DFT results

| Formula | Symmetry | Method | Result |
|---|---|---|---|
| As2 O2 Te1 | I4/mmm | r2SCAN | mass density 6.478 g cm⁻³; mean nearest-neighbour distance 2.343 angstrom; lattice parameter a 3.652 angstrom; lattice parameter c 11.89 angstrom; mean distance d_avg of the 4 nearest atoms from the As site 2.130 angstrom |
| Hf1 Mg2 O8 Sn1 Zn2 | C2/m | r2SCAN | mass density 6.208 g cm⁻³; mean nearest-neighbour distance 2.017 angstrom; lattice parameter a 10.63 angstrom; b 6.020 angstrom; lattice parameter c 6.236 angstrom; lattice angle β of the conventional cell 125.9 deg |